Crystal  Symmetry  Case  Method  Result  measured
NbRuRhAl  P4mm  -  PBEsol  N(E) within ~0.2 eV of EF 0.638 states/eV per atom; avg. Fermi velocity vF 4.158 10⁵ m/s; Voigt–Reuss–Hill shear modulus 92.95 GPa; Hill-averaged Young's modulus 245.5 GPa; C11 337.8 GPa; C12 151.6 GPa  -
hcp Y  -  -  LDA  N(E) within ~0.2 eV of EF 1.952 states/eV per atom  -
NbTaMo2  Fm-3m  -  PBEsol  N(E) within ~0.2 eV of EF 0.587 states/eV per atom; avg. Fermi velocity vF 8.032 10⁵ m/s  -
fluorite-type AuGa2  -  -  PBE  N(E) within ~0.2 eV of EF 0.309 states/eV per atom; avg. Fermi velocity vF 11.18 10⁵ m/s  -
SrMgSi  P-6m2  -  PBE  N(E) within ~0.2 eV of EF 0.510 states/eV per atom; avg. Fermi velocity vF 2.779 10⁵ m/s  -
Heusler TiPd2Sn  Fm-3m  -  r2SCAN+rVV10  N(E) within ~0.2 eV of EF 0.582 states/eV per atom; avg. Fermi velocity vF 3.719 10⁵ m/s  -
Ti2NbRu3  P4/mmm  -  r2SCAN  N(E) within ~0.2 eV of EF 0.479 states/eV per atom; free-carrier plasma energy averaged over all directions 4.091 eV; bare in-plane plasma frequency ωp,ab 4.602 eV; Drude plasma frequency for light polarized along c 2.804 eV; orientation-averaged ρλ product 14.89 10⁻¹⁶ Ω m²; basal-plane ρλ 12.24 10⁻¹⁶ Ω m²  -
L21 TiCu2In  -  -  r2SCAN  N(E) within ~0.2 eV of EF 0.450 states/eV per atom; avg. Fermi velocity vF 4.818 10⁵ m/s  -
CsCl-type ScRu  -  +0.5% equibiaxial strain in (001)  r2SCAN  N(E) within ~0.2 eV of EF 0.802 states/eV per atom; avg. Fermi velocity vF 5.842 10⁵ m/s; free-carrier plasma energy averaged over all directions 7.549 eV; bare in-plane plasma frequency ωp,ab 7.526 eV; Drude plasma frequency for light polarized along c 7.595 eV; orientation-averaged ρλ product 6.561 10⁻¹⁶ Ω m²  -
Na  Im-3m  -  r2SCAN  N(E) within ~0.2 eV of EF 0.442 states/eV per atom; avg. Fermi velocity vF 11.21 10⁵ m/s; free-carrier plasma energy averaged over all directions 6.114 eV; orientation-averaged ρλ product 14.30 10⁻¹⁶ Ω m²  plasma energy 5.91 eV (from optical plasma edge, core polarisation neglected)
InTe  Fm-3m  -  r2SCAN  N(E) within ~0.2 eV of EF 0.470 states/eV per atom; avg. Fermi velocity vF 9.657 10⁵ m/s  -
Rb  Im-3m  -  PW91  N(E) within ~0.2 eV of EF 0.889 states/eV per atom; avg. Fermi velocity vF 7.328 10⁵ m/s  -
Cu2RhAg  P3m1  -  PBEsol  N(E) within ~0.2 eV of EF 0.757 states/eV per atom; avg. Fermi velocity vF 3.844 10⁵ m/s; Voigt–Reuss–Hill shear modulus 59.63 GPa; Hill-averaged Young's modulus 160.8 GPa; C11 282.9 GPa; C12 151.7 GPa  -
A15 V3Si  Pm-3n  -  r2SCAN  N(E) within ~0.2 eV of EF 1.442 states/eV per atom  -
rock-salt ZrC  Fm-3m  -  AM05  N(E) within ~0.2 eV of EF 0.154 states/eV per atom; avg. Fermi velocity vF 5.602 10⁵ m/s  -
cubic ZrN  -  +1.5% [110] uniaxial strain  vdW-DF2  N(E) within ~0.2 eV of EF 0.375 states/eV per atom; avg. Fermi velocity vF 9.194 10⁵ m/s; E_strained − E_unstrained 2.414 meV/atom; applied uniaxial stress (σ > 0 for tension) 4.094 GPa  -